The band of the O-H stretch of OH bonded to Si (2 modes per cell) at the reacting site before the step O-H* + HfCl4 → O-HfCl3* + HCl on SiO₂ (amorphous, surface OH: 4.1 nm⁻²) (cell area 1.5 nm²) was studied in rev-vdW-DF2 (remark: such values missed their lab check in r2SCAN+rVV10; one small patch, and a learned potential made the glass), where its harmonic vibrational frequency (intensity-weighted average) equals 3717 cm^-1.
The band of the Si-Si stretch of SiH3 bonded to Si (mixed with the motion of the slab's own bonds; one mode per cell) at the reacting site after the step Si2H6(g) → SiH3* + SiH3* (at the two atoms of one dimer (bare Si and bare Ge)) on (2×1) Si(001) with H termination everywhere else (cell area 2.4 nm²) was studied in r²SCAN+rVV10 (remark: the product may have lower forms), where its band position (harmonic approximation) equals 462 cm^-1 and its harmonic band position after H → D exchange equals 454 cm^-1.